Simulation summary

DFT-r2SCAN predicts that Zr6FeRu5 [Immm, #71] has a stiffness matrix element C44 of 62.8 GPa, a stiffness matrix element C55 of 111 GPa and a stiffness matrix element C66 of 63.0 GPa. DFT-r2SCAN gives Mg2PdAu4Zn [P4/mmm, #123] an elastic shear modulus of 27.2 GPa, a Young's modulus of 76.0 GPa, a Poisson's ratio σ of 0.40, a crystallographic density Dx of 12.7 g/cm^3, a modulus of hydrostatic compression of 121 GPa and a universal anisotropy factor AU of 6.6.